Computed values

Task: estimate the HSE06 with spin–orbit coupling result for holes in silicon-I.
Answer: S (300 K, doping 1e+18 cm⁻³) 504 μV K⁻¹, S (300 K, doping 1e+19 cm⁻³) 310 μV K⁻¹, S (300 K, doping 1e+20 cm⁻³) 140 μV K⁻¹ and S (300 K, doping 1e+21 cm⁻³) 35 μV K⁻¹

Task: estimate the r²SCAN+rVV10 result for InTe (indium monotelluride) (No. 166) (at a temperature of 600 K).
Answer: median group velocity vg of the heat carriers in the direction of maximum thermal conductivity 1.2 km/s and median phonon lifetime (heat-carrying modes, κ_max direction) 25 ps